PBE predicts that Ta2VMoP4 (Pm) (-2% uniaxial strain along [010]) has a cell length a of 5.810 angstrom, a unit-cell parameter b of 3.246 angstrom, a cell length c of 6.384 angstrom, a ρ of 8.726 g/cc, a mean NN distance of 2.450 angstrom and a min. P–1NN distance of 2.417 angstrom.